First-principles data

At the PBEsol level, Co₇W (P6̄m2, hexagonal) shows a bulk resistivity at room temperature of 27.0 μΩ-cm.